Relaxed structures from a DFT study of these cases:
- solid Co(C10H16BN4)2 (C10H16BN4 has SMILES Cc1cc(C)n([BH2-]n2nc(C)cc2C)n1); molecular crystal
- gaseous Co(C10H16BN4)2 (C10H16BN4 has SMILES Cc1cc(C)n([BH2-]n2nc(C)cc2C)n1)

They can include metastable forms, forms that only their symmetry keeps from distorting, and reference structures, such as a clean host or a free molecule. Many lattices were held, and may come from another functional.

The crystal (Co(C10H16BN4)2, net moment 12 μB), relaxed in rev-vdW-DF2 with the lattice free:
{"group": "P2_1/c", "cell": {"a": 8.309, "b": 13.837, "c": 19.589, "beta": 92.48}, "sites": [["B", "4e", 0.1491, 0.6632, 0.6592], ["B", "4e", 0.3971, 0.1565, 0.578], ["C", "4e", 0.0045, 0.6699, 0.1816], ["C", "4e", 0.0062, 0.6062, 0.2369], ["C", "4e", 0.0167, 0.6182, 0.8586], ["C", "4e", 0.1021, 0.1684, 0.3815], ["C", "4e", 0.123, 0.6412, 0.2842], ["C", "4e", 0.1542, 0.1742, 0.0313], ["C", "4e", 0.1655, 0.619, 0.9038], ["C", "4e", 0.1751, 0.6029, 0.3529], ["C", "4e", 0.1828, 0.6026, 0.9743], ["C", "4e", 0.2665, 0.17, 0.0926], ["C", "4e", 0.2668, 0.1303, 0.7715], ["C", "4e", 0.2795, 0.099, 0.1433], ["C", "4e", 0.332, 0.621, 0.5223], ["C", "4e", 0.3459, 0.6176, 0.9921], ["C", "4e", 0.3967, 0.132, 0.1913], ["C", "4e", 0.4115, 0.6288, 0.5918], ["C", "4e", 0.413, 0.1318, 0.8182], ["C", "4e", 0.426, 0.1156, 0.8888], ["C", "4e", 0.4298, 0.6123, 0.0609], ["C", "4e", 0.4528, 0.0891, 0.2581], ["Co", "4e", 0.3722, 0.6989, 0.793], ["H", "4e", 0.0361, 0.1878, 0.4269], ["H", "4e", 0.0433, 0.1895, 0.6423], ["H", "4e", 0.0442, 0.6012, 0.8055], ["H", "4e", 0.053, 0.2243, 0.0389], ["H", "4e", 0.0695, 0.0429, 0.2577], ["H", "4e", 0.0709, 0.0653, 0.6235], ["H", "4e", 0.0755, 0.6605, 0.6044], ["H", "4e", 0.0891, 0.5816, 0.0084], ["H", "4e", 0.0913, 0.5465, 0.3688], ["H", "4e", 0.1026, 0.1023, 0.0205], ["H", "4e", 0.1083, 0.5973, 0.6968], ["H", "4e", 0.1548, 0.096, 0.3891], ["H", "4e", 0.1645, 0.0989, 0.7974], ["H", "4e", 0.1781, 0.6611, 0.3913], ["H", "4e", 0.2025, 0.2203, 0.3781], ["H", "4e", 0.2109, 0.0323, 0.1457], ["H", "4e", 0.2152, 0.1997, 0.9861], ["H", "4e", 0.2322, 0.204, 0.7548], ["H", "4e", 0.2484, 0.559, 0.5188], ["H", "4e", 0.2619, 0.6864, 0.5091], ["H", "4e", 0.2872, 0.0883, 0.7249], ["H", "4e", 0.2971, 0.5713, 0.353], ["H", "4e", 0.3192, 0.1499, 0.5245], ["H", "4e", 0.3298, 0.0957, 0.9219], ["H", "4e", 0.3413, 0.5983, 0.0999], ["H", "4e", 0.3576, 0.096, 0.6197], ["H", "4e", 0.389, 0.0211, 0.2674], ["H", "4e", 0.4168, 0.5737, 0.2398], ["H", "4e", 0.4238, 0.6112, 0.484], ["H", "4e", 0.4305, 0.1394, 0.3004], ["H", "4e", 0.4797, 0.054, 0.4363], ["H", "4e", 0.4926, 0.6806, 0.0736], ["N", "4e", 0.1163, 0.7396, 0.1957], ["N", "4e", 0.1889, 0.7221, 0.2588], ["N", "4e", 0.3115, 0.6412, 0.8798], ["N", "4e", 0.3321, 0.6511, 0.6486], ["N", "4e", 0.3731, 0.2413, 0.1096], ["N", "4e", 0.4215, 0.6406, 0.9344], ["N", "4e", 0.4389, 0.6524, 0.7042], ["N", "4e", 0.4529, 0.2181, 0.17]]}

A free molecule (2 B, 20 C, 1 Co, 32 H and 8 N atoms, net moment 3 μB), relaxed in rev-vdW-DF2:
63
pbc="F F F"
H 2.041 -3.756 3.126
H -4.726 -0.477 -0.84
H -0.445 5.245 -0.585
H 1.772 -2.278 -3.865
H -2.33 -1.241 3.571
H -1.306 0.438 3.107
H 3.144 1.277 -0.179
H 3.329 2.172 -1.98
H -0.993 -2.801 5.076
H -0.21 -4.308 4.53
H -1.692 -3.716 3.732
H -4.3 -2.361 2.432
H -5.588 -1.544 1.506
H -4.791 -0.718 2.871
H 1.565 5.572 -2.371
H 3.026 4.697 -1.839
H 2.048 4.049 -3.164
H 3.486 -0.416 -4.852
H 4.388 0.342 -3.513
H 3.107 1.248 -4.332
H 2.95 -2.172 0.14
H 3.864 -2.177 1.668
H 3.239 -0.645 0.991
H -1.604 1.528 -1.912
H -3.04 0.765 -2.647
H -1.489 -0.108 -2.581
H -2.429 2.658 0.689
H -1.826 4.078 1.578
H -1.325 2.429 2.056
H 0.14 -2.893 -0.418
H 0.071 -3.535 -2.083
H -1.099 -2.305 -1.54
C 1.418 -2.923 2.813
C -3.804 -0.439 -0.267
C 0.021 4.266 -0.52
C 1.698 -1.525 -3.087
C 0.113 -2.65 3.234
C -3.627 -0.841 1.061
C 1.154 3.832 -1.216
C 2.392 -0.311 -3.028
C 1.759 -1.905 1.916
C -2.554 0.02 -0.703
C -0.382 3.189 0.277
C 0.895 -1.567 -1.939
N -0.295 -1.517 2.617
N -2.331 -0.625 1.39
N 1.411 2.558 -0.84
N 2.013 0.328 -1.897
N 0.712 -1.052 1.806
N -1.672 -0.099 0.313
N 0.471 2.156 0.079
N 1.098 -0.437 -1.228
B -1.606 -0.698 2.77
B 2.584 1.61 -1.213
C -0.741 -3.408 4.193
C -4.628 -1.395 2.019
C 1.993 4.576 -2.2
C 3.396 0.246 -3.981
C 3.019 -1.712 1.141
C -2.151 0.579 -2.029
C -1.549 3.083 1.201
C -0.047 -2.629 -1.472
Co 0.264 0.246 0.421

A free molecule (2 B, 20 C, 1 Co, 32 H and 8 N atoms, net moment 3 μB), relaxed in rev-vdW-DF2:
63
pbc="F F F"
H 2.032 -3.788 3.089
H -4.747 -0.43 -0.8
H -0.424 5.246 -0.567
H 1.763 -2.276 -3.882
H -2.312 -1.234 3.584
H -1.276 0.436 3.112
H 3.145 1.259 -0.181
H 3.335 2.162 -1.978
H -0.972 -2.814 5.071
H -0.213 -4.328 4.508
H -1.697 -3.714 3.73
H -4.312 -2.324 2.463
H -5.598 -1.483 1.556
H -4.771 -0.675 2.914
H 1.583 5.57 -2.357
H 3.041 4.691 -1.824
H 2.065 4.048 -3.153
H 3.496 -0.422 -4.853
H 4.392 0.332 -3.508
H 3.12 1.243 -4.335
H 2.929 -2.202 0.101
H 3.856 -2.219 1.621
H 3.238 -0.68 0.953
H -1.614 1.539 -1.901
H -3.063 0.789 -2.625
H -1.518 -0.097 -2.573
H -1.808 4.076 1.592
H -1.316 2.423 2.062
H -2.42 2.664 0.698
H 0.119 -2.894 -0.444
H 0.045 -3.526 -2.111
H -1.116 -2.292 -1.561
C 1.414 -2.949 2.784
C -3.818 -0.405 -0.237
C 0.037 4.264 -0.508
C 1.69 -1.524 -3.101
C 0.114 -2.666 3.217
C -3.632 -0.811 1.089
C 1.167 3.828 -1.207
C 2.391 -0.314 -3.036
C 1.755 -1.93 1.887
C -2.566 0.038 -0.686
C -0.371 3.186 0.285
C 0.882 -1.565 -1.957
N -0.289 -1.528 2.608
N -2.329 -0.614 1.403
N 1.418 2.551 -0.837
N 2.01 0.324 -1.904
N 0.715 -1.069 1.79
N -1.675 -0.095 0.32
N 0.477 2.15 0.081
N 1.088 -0.438 -1.242
B -1.591 -0.697 2.776
B 2.586 1.6 -1.214
C -0.737 -3.42 4.182
C -4.63 -1.352 2.057
C 2.009 4.573 -2.187
C 3.403 0.24 -3.982
C 3.011 -1.746 1.102
C -2.17 0.594 -2.015
C -1.537 3.082 1.21
C -0.067 -2.623 -1.496
Co 0.264 0.239 0.414
